Computed values

Compound, Space group, Method, Remark, Highest-frequency Γ mode without LO–TO splitting [cm-1]
In4 S3 Se3, "Pm, no. 6", rVV10, without LO-TO splitting, 321